Calculated properties

r²SCAN run on orthorhombic Al1 Ba1 Ni2 [Cmmm] finished: energy of formation = -0.21 eV per atom
r2SCAN+D4 run on hexagonal molybdenum disulfide [P-6m2] finished: energy of formation = -0.97 eV per atom [measured: MoS2 (P63/mmc): formation enthalpy -276 kJ/mol]
r2SCAN+rVV10 run on Sc3AsSe6 [C2] finished: energy of formation = -1.51 eV per atom
r2SCAN+U run on rhombohedral Ca3 Fe2 O18 Se6 [R-3c] finished: energy of formation = -1.70 eV per atom
r²SCAN run on triclinic Al5 La5 O25 Th1 Zr4 [P-1], nonmagnetic calculation finished: energy of formation = -3.61 eV per atom
r²SCAN run on tetragonal Au2 Ta1 [I4/mmm] finished: energy of formation = -0.09 eV per atom
r2SCAN+U run on monoclinic Mg15 Mo4 O21 [C2/m] finished: energy of formation = -2.74 eV per atom
r²SCAN run on tetragonal La2 O2 Zn1 [I4/mmm] finished: energy of formation = -2.49 eV per atom
r2SCAN+rVV10 run on triclinic Bi1 O6 Si1 V1 [P1] finished: energy of formation = -2.43 eV per atom
r²SCAN run on MnPd2 [P4/mmm] finished: energy of formation = -0.41 eV per atom
r²SCAN run on Zn2HfGeO6 [P21/c] finished: energy of formation = -2.33 eV per atom
r²SCAN run on rhombohedral Al8 Ba3 O48 Ru8 Sr13 [R3m] finished: energy of formation = -2.60 eV per atom
r2SCAN+rVV10 run on monoclinic Ir2 O7 V1 [P21/c] finished: energy of formation = -1.44 eV per atom
r²SCAN run on ZrNb2O5 [R-3] finished: energy of formation = -2.98 eV per atom
LDA run on VPdAu [Imm2] finished: energy of formation = -0.22 eV per atom
r²SCAN run on monoclinic Fe1 Ga1 Po2 [P2/c] finished: energy of formation = -0.07 eV per atom
r²SCAN run on hexagonal Cd1 Na1 P1 [P63/mmc] finished: energy of formation = -0.40 eV per atom
r²SCAN run on tetragonal Bi1 Pt2 Sc5 [I4/mcm] finished: energy of formation = -0.96 eV per atom
r²SCAN run on trigonal Co2 In1 Ni3 [P3m1] finished: energy of formation = 0.01 eV per atom
r²SCAN run on hexagonal C3 N6 Ti2 [P6322] finished: energy of formation = -0.53 eV per atom
r²SCAN run on monoclinic Si1 Sn1 Ti1 [P21] finished: energy of formation = -0.45 eV per atom
r2SCAN+rVV10 run on monoclinic S6 Si2 Zr1 [P21/c] finished: energy of formation = -1.09 eV per atom
r2SCAN+rVV10 run on monoclinic Ge1 Se6 Y2 Zr1 [Cm] finished: energy of formation = -1.55 eV per atom
r2SCAN+rVV10 run on triclinic As1 B1 O3 Se1 [P1] finished: energy of formation = -1.56 eV per atom